DFT results

DFT-r2SCAN predicts that MgMn$_{6}$Sn$_{5}$Ge in P6mm has a volume of 19 Å³/atom. PBE+D3(BJ) predicts that MoAsBr in R3m has a cell parameter a of 3.260 Å, a lattice parameter c of 19.31 Å, a ρ of 7.029 g/cm^3, an average nearest-neighbor distance of 2.566 Å and a mean interlayer d-spacing of 6.437 Å. DFT-PBEsol predicts that substitutional Au on the Pt site in pyrite-type PtSb$_{2}$ (1 out of 8) has a DOS within ~0.4 eV of E$_{F}$ of 0.241 states/eV per atom. r2SCAN+SOC gives the (11-20) surface of InBP2 in R3m (5.4 Å film) (remark: doubtful: it includes the strain energy of another functional's geometry) a specific surface energy of 0.2 J m⁻². HSE06@PBE predicts that the In$_{2}$GaAlAs$_{4}$ (010) surface in Cm (film 10.4 angstroms in thickness) has an IP of 5.4 eV. DFT-PBEsol gives MnVO$_{4}$ in Cmmm a DOS within ~0.2 eV of E$_{F}$ of 0.481 states/eV per atom, a spin polarization P close to the Fermi level of -27.64 % and a maximum local spin moment of 2.265 μB. DFT (LDA) predicts that the tetragonal SnF$_{2}$ (001) surface (film 6.1 angstroms in thickness) has an EA of 3.1 eV. HSE06@PBE gives the beta-Si$_{3}$N$_{4}$ (0001) surface (film 7.3 angstroms in thickness) a computed band-gap energy of 3.3 eV. When bulk Si3N4 (amorphous) is measured, the band gap is 5.0 eV (298 K). DFT-PBEsol predicts that substitutional Hg on the Ga site (site 2 of 2) in Ga$_{3}$AlAs$_{4}$ in P$\bar{4}$m2 (+1% biaxial strain in the (001) plane, 1/12 doping) has a cell parameter a of 4.066 Å, a lattice parameter c of 11.28 Å, an avg. dopant–NN distance (4 neighbors) of 2.591 Å and a per-atom volume change ΔV/V$_{0}$ of 1.163 %. DFT-PBE predicts that the Cu (001) surface in Fm$\bar{3}$m (film 7.1 angstroms in thickness) has a work function φ of 4.4 eV. When it is measured, the work function is 4.59 eV (fcc, single crystal, (001) face). rev-vdW-DF2 gives CrNbS$_{2}$Se$_{2}$ in P2/m a DOS within ~0.2 eV of E$_{F}$ of 0.439 states/eV per atom, a spin polarization P close to the Fermi level of 17.18 % and a maximum local spin moment of 2.397 μB. DFT-HSE06 predicts that SiGe$_{9}$ in Cm has a computed band-gap energy of 0.8 eV. DFT-r2SCAN gives a neutral La vacancy in LaPdGa$_{6}$ in P4/mmm (32-atom simulation cell) a DOS within ~0.4 eV of E$_{F}$ of 0.309 states/eV per atom. DFT-PBE predicts that NaAgLi$_{2}$H$_{8}$N$_{4}$ in C2 has a harmonic average of the effective mass of holes over crystal directions of 1.870 m_e. MACE-MPA-0 (machine-learned potential) predicts that the Fe$_{2}$CoAl (110) surface in P4/mmm (film 5.7 angstroms in thickness) has a specific surface energy of 1.9 J m⁻². PBE+D3(BJ) gives a neutral In-on-Ga antisite (site 2 of 2) in In2GaN3 in P3m1 (36-atom cell) a computed HOMO-LUMO gap of 0.028 eV. DFT-PBEsol predicts that the K$_{5}$Cl$_{3}$Br$_{2}$ (11$\bar{2}$0) surface in R$\bar{3}$m (film 4.5 angstroms in thickness) has an EA of 1.5 eV. DFT-PBEsol predicts that CuAg$_{3}$ in Pm$\bar{3}$m has a bulk modulus of 129 GPa. HSE06@PBE predicts that 4H-ZnS in P63mc has a computed minimum direct energy gap of 3.213 eV. In the lab, ZnS (P63mc) shows a band gap of 3.85 eV (4H). DFT (LDA) gives the cubic InN (110) surface (film 5.3 angstroms in thickness) an EA of 5.0 eV. Experimentally, InN (P63mc) has an electron affinity of 5.8 eV (approximate value). DFT-PBE gives the PtCoO$_{2}$ delafossite (11$\bar{2}$0) surface (film 7.0 angstroms in thickness) a DOS within ~0.2 eV of E$_{F}$ of 0.544 states/eV per atom. DFT-PBEsol gives the YTiGe (100) surface in P4/nmm (film 10.0 angstroms in thickness) a specific surface energy of 1.7 J m⁻². DFT-PBE gives the (110) surface of NaC in I41/acd (7.1 Å film) an EA of 1.6 eV. MACE-MPA-0 (machine-learned potential) predicts that neutral antisite Nb on the Li sublattice in NaLiNb$_{2}$O$_{6}$ in R3 (40-atom supercell, elemental reference states) has a formation energy E$_{f}$ of 1.3 eV.